- amorphous Ga-Zn-O with Ga:Zn = 2:1, O atom (bonded to 3 Ga; 2.78 Å from the defect) at an O vacancy with one H 2.8 Å away (charge -1; as H on metal; the missing O was bonded to 2 Ga and 1 Zn; the metals nearest to the vacant site are Ga at 1.5 Å, Ga at 1.5 Å, Zn at 2.6 Å, Ga at 3.5 Å and Zn at 3.5 Å): r2SCAN (remark: not checked against measurements; a learned potential made the glass; metals trap two of the electrons; without the cell's charged background, about 0.2 eV higher per unit of positive charge; with the core hole its sign may differ) initial-state O 1s binding-energy shift (relative to its element's mean in the defect-free film) 0.36 eV, initial-state O 1s binding-energy shift (relative to the same atom without the defect) -0.28 eV
- tetragonal WSi2 (I4/mmm), Cd diffusion via vacancies, substitutional on the Si site, paired with V_Si: RPBE on r²SCAN geometries (remark: not checked against measurements; activation energies built on it missed their lab check) migration barrier (within the (001) plane) 0.79 eV, upper bound on the migration barrier (in all three dimensions) 1.53 eV, top of the highest hop in which the guest moves (above the lowest guest-vacancy pair) 0.45 eV
- w-AlN, Na on the Al site, charge +1, spin 3/2, about C3v symmetry, nucleus: Al with 4 N at 1.87 to 1.88 Å, 1.88 Å from the atom with the most spin, mean of 6 alike: PBEsol on HSE06 geometries quadrupole coupling eQVzz/h of ²⁷Al 2.93 MHz, net spin on the atom (in its Voronoi cell) 0.000 electrons
- ferroelectric orthorhombic HfO2, In on the Hf site, charge -2, spin 1/2, about C1 symmetry, nucleus: O with 2 Hf at 1.97 to 2.06 Å and 1 In at 2.29 Å, 2.29 Å from the atom with the most spin: HSE06 (remark: this charge is never the stable one; the electron may be partly the host's own) principal ¹⁷O hyperfine value (smallest in size) -53.3 MHz, principal ¹⁷O hyperfine value (middle in size) -53.7 MHz, principal ¹⁷O hyperfine value (largest in size) -70.0 MHz, core-polarization part of the isotropic ¹⁷O hyperfine coupling 3.44 MHz
- thermal ALD of TiSi2 on Si-terminated C49-TiSi2(021) (axes a < c < b) from Ti(N(CH3)2)2Cl2, then Si2H6, doses: 10 Pa for 2 s then 100 Pa for 10 s, with 5 s purges: a mean-field microkinetic model on optB88-vdW//rev-vdW-DF2 (worse than guessing on published processes) (remark: this model missed its lab check; growth from the precursor alone may be false; the model has no sink for the precursor's carbon, so any that stays limits growth; some by-products' volatility is assumed; no growth of TiSi2, with solid Si3N4 favoured; that may be false, as this functional puts deposition too far uphill; the precursor alone deposits more if its residues can form a compound; not yet steady) net Si growth per cycle (300 °C) 0.12 atoms/nm², net Ti growth per cycle (300 °C) 0.062 atoms/nm²
- amorphous In-Ga-O with In:Ga = 1:2, O atom (bonded to 2 In and 1 Ga at 1.88 to 2.11 Å), non-defective cell, melt-quench realization 7: LAK on r²SCAN geometries (remark: such values missed their lab check; a learned potential made the glass) quadrupole coupling C_Q of ¹⁷O 3.69 MHz
- the reaction Ru(CO)5* → Ru(CO)4* + CO* on Ru(0001) precovered with 7.5 NH per nm², 1.59 nm² cell: r²SCAN+rVV10//rev-vdW-DF2 (remark: the same calculation in rev-vdW-DF2 missed its lab check on clean surfaces' barriers; the layer has a lower arrangement that the search missed) energy of the transition state less that on the clean surface, both relative to the gas 0.34 eV
- c-[CH2CH2CH2CHCH] adsorbed on NiAl(100) with Al termination: detailed balance with unit sticking on r²SCAN+rVV10//rev-vdW-DF2 (remark: the same calculation in rev-vdW-DF2 missed its lab check on binding energies) log10 of the desorption rate constant in s⁻¹ (200 °C) -2.5, log10 of the desorption rate constant in s⁻¹ (300 °C) 1.0, log10 of the desorption rate constant in s⁻¹ (400 °C) 3.5
- a shorted capacitor of polar (Pca21) Hf0.5Zr0.5O2 (001) between N-ended TiN(111) electrodes, 8 cation planes thick, ordered alloy, rock-salt TiN strained to fit the film, abrupt single-domain model, polarization counted from cubic fluorite, with 1/2 O removed for each outermost cation at its top interface, polarized away from the top interface, at the interface that the polarization points toward: r²SCAN+rVV10 (remark: not checked against measurements; the film reconstructed here) distance from the film's outermost cations to the electrode's first plane 2.11 Å, buckling of the electrode's first plane 0.15 Å, Bader charge of the nearer half of the electrode -3.56 e/nm², mean Bader charge of the film's outermost O -1.26 e, greatest height of the film's O beyond its outermost cations 0.48 Å
- In-Ga-Zn oxide (amorphous, 1:4:1 metal atomic ratio), Ga atom (bonded to 6 O at 1.88 to 2.04 Å), non-defective cell, melt-quench realization 3: LAK on r²SCAN geometries (remark: such values missed their lab check; a learned potential made the glass; the sign means little, as η is near 1) quadrupole coupling C_Q of ⁷¹Ga 11.1 MHz
- defective BaZrO3 in the perovskite structure with 1 O vacancy and 2 Zr-site Er per 8 f.u., lowest-energy configuration found, zero stress, Pmm2, pseudocubic axes a ≤ b ≤ c: LDA (remark: the same calculation in r2SCAN+rVV10 missed its lab check; the cell is polar, so this may be a frozen ferroelectric's response) soft-mode frequency along a 78 cm-1, soft-mode frequency along b 122 cm-1, soft-mode frequency along c 138 cm-1, soft-mode share of the ionic permittivity along a 0.11, soft-mode share of the ionic permittivity along b 0.20, soft-mode share of the ionic permittivity along c 0.16
- the reactant complex of the gas-phase insertion Ti(CH3)Cl3 + SiCl2 → Ti(SiCl3)(CH3)Cl2, singlet: PBE0-D3(BJ)//ωB97X-D3(BJ) (remark: not checked against measurements) enthalpy at 298 K relative to the separated reactants -33.7 kJ/mol